Simulation summary

Q: What does DFT-PBEsol give for trigonal GaYO3 in P3m1?
A: The volume is 12.4 Å³ per atom.

Task: estimate the HSE06@PBE result for rhombohedral In2GaAlO6 in R3 (-3% uniaxial strain along [11-20]).
Answer: calculated band gap 3.81 eV

Task: estimate the MACE-MPA-0 (machine-learned potential) result for Ni3Cu3In2 in R-3m (remark: without LO-TO splitting).
Answer: highest zone-center phonon frequency 205 cm⁻¹

Task: estimate the DFT-PBE result for monoclinic SnSiSe4 in C2 (-3% biaxial strain in the (010) plane).
Answer: mean electron effective mass 0.44 electron masses

Q: What does MACE-MPA-0 (machine-learned potential) give for monoclinic Ge3Si in C2/m (+2% uniaxial strain along [001])?
A: The volume is 22.7 Å³ per atom.

Task: estimate the PET-OMat-S (machine-learned potential) result for hexagonal LaRh5 in P6/mmm.
Answer: elastic constant C44 59.53 GPa, Poisson's ratio (Hill average) 0.335, longitudinal speed of sound in a polycrystal 4.834 km/s, transverse speed of sound in a polycrystal 2.408 km/s and elastic Debye temperature 309.1 K

Task: estimate the DFT-PBE result for cubic Hf3N4 in I-43d (+2% biaxial strain in the (111) plane, other dimensions held).
Answer: hole mass (harmonic mean over directions) 0.577 m_e and mean in-plane stress, positive in tension 7.668 GPa

Task: estimate the DFT-PBEsol result for tetragonal CoAgAl2 in P4/mmm (-1% biaxial strain in the (001) plane) (remark: without LO-TO splitting).
Answer: highest zone-center phonon frequency 348 cm⁻¹

Q: What does PBE0 give for Mg2SnSiN4 in I-4?
A: The calculated band gap is 4.11 eV.

Task: estimate the MS2 result for TiTaNbCo9 in P4mm (+2% biaxial strain in the (001) plane).
Answer: volume 11.7 Å³ per atom

Q: What does DFT-PBE give for monoclinic hafnium titanate in P21/m (at 1.5 GPa)?
A: The longest distance from O to its first shell of neighbours is 2.310 Å and the change in volume is -1.062 %.

Task: estimate the SevenNet-l3i5 (machine-learned potential) result for tetragonal WMoO6 in I4/mmm (+1.5% biaxial strain in the (100) plane).
Answer: energy relative to the unstrained cell 7.297 meV/atom and mean in-plane stress, positive in tension 5.302 GPa

Q: What does DFT-HSE06 give for monoclinic MnGeS2 in C2/m?
A: The calculated band gap is 1.33 eV.

Task: estimate the SCAN result for rhombohedral NiFe in R-3m (remark: doubtful: it includes the strain energy of another functional's geometry).
Answer: formation energy -0.03 eV per atom

Task: estimate the DFT-PBEsol result for LiCaBr3 in Pm-3m.
Answer: volume 34.4 Å³ per atom

Q: What does PBE0@PBE give for Rb2SnBrClI4 in I4mm?
A: The calculated band gap is 1.97 eV.

Task: estimate the HSE06@PBE result for orthorhombic Cs2Ge2Br3I3 in Pmmm.
Answer: calculated band gap 1.12 eV

Task: estimate the DFT-PBEsol result for trigonal Mo2CuCo in P3m1.
Answer: net magnetic moment 0.16 μB per atom

Q: What does DFT-r2SCAN give for trigonal PbGe2C3 in P3m1?
A: The hole mass (harmonic mean over directions) is 0.251 m_e.

Task: estimate the DFT-PBE result for Pd2ZnBi in Fm-3m.
Answer: lowest optical phonon at the zone centre (negative if imaginary) 73.86 cm⁻¹

Q: What does PBE0@PBE give for HfSnO4 in P-4m2 (at 3 GPa)?
A: The calculated smallest direct gap is 4.527 eV.

Task: estimate the DFT-PBE result for Ge3SiO8 in Cmmm.
Answer: calculated band gap 2.28 eV

Task: estimate the DFT-PBEsol result for orthorhombic vanadium dioxide in Pnma (+3.6% shear strain between [100] and [001]).
Answer: largest spin moment on one atom 1.029 μB, energy relative to the unstrained cell 1.771 meV/atom and shear stress 1.027 GPa

Task: estimate the PET-OMAD-S (machine-learned potential) result for tetragonal NiCuAl2 in P4/mmm (+4.5% biaxial strain in the (001) plane, other dimensions held).
Answer: energy relative to the unstrained cell 39.21 meV/atom and mean in-plane stress, positive in tension 10.29 GPa